compound; symmetry; functional; remark; result
ZnPb3Se3Te; R3m, no. 160; r2SCAN+rVV10; doubtful; mean electron effective mass 0.21 electron masses
Al4NAs3; Amm2, no. 38; mBEEF; -; density of states within about 0.2 eV of the Fermi level 0.051 states/eV per atom
diniobium nitride; R-3m, no. 166; PBEsol+DMFT; -; "largest lasting moment of a d shell in the paramagnet 0.084 μB; largest instantaneous moment of a d shell 1.682 μB; mass enhancement of the quasiparticles 1.108"
LaPd5Al2; I4/mmm; PBEsol; -; volume 16 Å³ per atom